With HSE, we obtain for Ta on Zr's site in monoclinic ZrO2 in P21/c (charge 0, spin 1/2, about C1 symmetry, nucleus: Zr with 7 O at 2.05 to 2.28 Å, 3.44 Å from the atom with the most spin) (remark: hardly checked against measurements for such a metal; the isotropic part lacks core polarization) a ⁹¹Zr anisotropic hyperfine coupling constant b (A∥ = a + 2b) of 0.65 MHz.
Calculations on an Al_Hf-Al_Hf pair in HfZrO₄ in Pc, #7 (polar orthorhombic phase, Hf and Zr in alternate (001) planes, charge -1, spin 1/2, about C1 symmetry, nucleus: Zr with 7 O at 2.05 to 2.35 Å, 3.52 Å from the atom with the most spin) with HSE (remark: this charge is never the stable one; the isotropic part lacks core polarization) yield a ⁹¹Zr anisotropic hyperfine coupling constant b (A∥ = a + 2b) of -0.33 MHz.